{"compound": "Ba3Ge5 (110)", "space_group": "Cmcm", "system": "top layer Ge, then Ge and 2 Ba", "method": "r2SCAN", "isotropic surface stress f (tensile positive) [N/m]": 0.0}
{"compound": "AlFeRu2 (110)", "space_group": "Fm-3m", "system": "top layer AlFeRu2, then AlFeRu2", "method": "r2SCAN", "isotropic surface stress f (tensile positive) [N/m]": 2.8}
{"compound": "RhSb2 (001)", "space_group": "P21/c", "system": "top layer Sb, then Sb and Rh", "method": "r2SCAN", "isotropic surface stress f (tensile positive) [N/m]": -0.2}
{"compound": "Ba2As (101)", "space_group": "I4/mmm", "system": "top layer a half-occupied layer of Ba, then As", "method": "r²SCAN+rVV10", "isotropic surface stress f (tensile positive) [N/m]": -0.1}
{"compound": "ScTiRu2", "space_group": "Fm-3m", "system": "(111) surface, ending in half a plane of Sc over Ru", "method": "r2SCAN", "isotropic surface stress f (tensile positive) [N/m]": 3.1}
{"compound": "kermesite (Sb2OS2)", "space_group": "P-1", "system": "(1-10) slab, top layer S, then a half-occupied layer of Sb, SbO and S", "method": "r²SCAN+rVV10", "isotropic surface stress f (tensile positive) [N/m]": 0.0}
{"compound": "TiSc4N4 (110)", "space_group": "I4/m", "system": "top layer a half-occupied layer of Ti, then ScN", "method": "r2SCAN", "isotropic surface stress f (tensile positive) [N/m]": 0.3}
{"compound": "ordered InSb0.5P0.5 (112)", "space_group": "P-4m2", "system": "top layer In, then SbP", "method": "r²SCAN+rVV10", "isotropic surface stress f (tensile positive) [N/m]": 0.6}